First-principles data

RPBE run on fluorite CoSi₂ Σ11 (113)[1-10] symmetric tilt boundary with C replacing Si, 1.07 solute atoms per nm² (remark: not checked against measurements) finished: E_seg at the most stable site vs. the same site type in bulk CoSi₂ (negative if bound) = -1.18 eV